DFT results

CaAuAl(100) (space group P4/nmm), 19.3 Å film
functional: HSEsol
D(E) averaged from about 0.2 eV below to about 0.2 eV above E_F: 0.391 states/eV per atom

CaLa2Ag6 (space group P6/mmm), neutral Ag vacancy defect (Vac_Ag), 27-atom cell, from the pure elements
functional: r²SCAN
E_f: 0.89 eV

Sm6O6TeS2 (space group P-31m)
functional: SevenNet-0 (machine-learned potential)
ΔH_f: -3.03 eV per atom

Ta2Pt2Se5Te3 (space group P3m1), neutral Se-on-Te antisite (Se_Te) (site 2 of 3), 36-atom cell, from the pure elements
functional: SOGGA
remark: doubtful: it includes the strain energy of another functional's geometry
E_f: -0.51 eV

SnSi3 (space group P1), neutral Sn vacancy (site 2 of 2), 32-atom cell, Sn-rich
functional: SCAN+rVV10
remark: doubtful: it includes the strain energy of another functional's geometry
E_f: 3.65 eV

Mg5PdAg4, (101)-oriented slab, about 13 Å thick ({510} on the underlying cubic axes), with Au for the outermost Ag
functional: HSE
computed band gap: 0.00 eV

RbBeI3 (space group C2/m)
functional: HISS
computed minimum direct band gap: 5.372 eV

Zn3CdSSe2Te (space group Ima2)
functional: vdW-DF3-opt1
orientationally averaged effective hole mass (harmonic average): 0.160 m0